First-principles data

The reaction phenol → OPh* + H* (by O-H scission, with the H going to the surface's N) on clean TiN(100) surface (1.16 nm² cell) was studied in r2SCAN+rVV10, where its Bader charge on the reacting Ti atom in the transition state equals 1.88 e, its Bader charge on the reacting N atom in the transition state equals -1.79 e, its Bader charge on the reacting O atom in the transition state equals -1.24 e and its Bader charge on the reacting H atom in the transition state equals 0.54 e.